Simulation summary

We ran r2SCAN on the (10-10) surface of Hf3Zr3GaSb2 [P-62m] (19.5 Å film) and found that its computed E_gap is 0.00 eV.
We ran PBEsol on AcHO2 [P2_1, No. 4] and found that its bulk modulus is 79 GPa.
We ran r2SCAN on a Pb substitutional on P (PbP) in InNaP [C2/m, No. 12] (1 out of 12) and found that its energy of substitution is 1.54 eV.
We ran HSE06 on a neutral Ba interstitial in Ba2SrPd9 [C2/m] (36-atom cell) and found that its mean density of states in a window of roughly ±0.4 eV centred on EF is 0.387 states/eV per atom.
When a (11-20) film of ZnSnSbBi (≈9-Å-thick layer with the outermost Bi substituted by As, indices in the ordered crystal's lattice basis) is calculated with r2SCAN, the electron affinity χ is 4.49 eV.
We ran r2SCAN on Ag2KCs3As2 [Pm, No. 6] and found that its atomic volume is 35.4 A^3/atom.
We ran HSEsol+SOC on a (11-20) film of PtY2Te (≈10-Å-thick layer with the outermost Pt substituted by Ir, indices in the ordered crystal's lattice basis) and found that its vacuum work function is 3.57 eV.
When a Sb substitutional on Te (SbTe) (site 2 of 3) in ZrHfSeTe3 [Cm, No. 8] (1 out of 18) is calculated with r2SCAN+D3(BJ)-ATM, the mean density of states in a window of roughly ±0.4 eV centred on EF is 0.190 states/eV per atom.